DFT-r2SCAN run on cubic PdPtZnAl (F-43m) finished: states at the Fermi level = 0.35 per eV per atom
DFT-r2SCAN run on hexagonal Mg14SnSb (P-6m2) finished: states at the Fermi level = 0.38 per eV per atom
DFT-r2SCAN run on tetragonal Y2PdAu3Al4 (P-4m2) finished: states at the Fermi level = 0.44 per eV per atom
DFT-r2SCAN run on CaMgZn (Cmcm) finished: states at the Fermi level = 0.65 per eV per atom
DFT-r2SCAN run on YScHf2As4 (P2/m) finished: states at the Fermi level = 0.40 per eV per atom
DFT-r2SCAN run on orthorhombic nickel monosilicide (NiSi) (Pmmn) finished: states at the Fermi level = 0.25 per eV per atom
DFT-r2SCAN run on Sc2Ni2Cu (C2/c) finished: states at the Fermi level = 0.60 per eV per atom
DFT-r2SCAN run on rhombohedral Mg3Rh4Zn (R-3m) finished: states at the Fermi level = 0.47 per eV per atom
DFT-r2SCAN run on orthorhombic Sr8Si11 (Imm2) finished: states at the Fermi level = 0.47 per eV per atom
DFT-r2SCAN run on tetragonal La2ZnAl (P4/mmm) finished: states at the Fermi level = 0.96 per eV per atom
DFT-r2SCAN run on tetragonal TiTaCo2Ir2Zn2 (P-4m2) finished: states at the Fermi level = 0.28 per eV per atom
DFT-r2SCAN run on orthorhombic Hf4Mn3Cu (Pmmm) finished: states at the Fermi level = 1.05 per eV per atom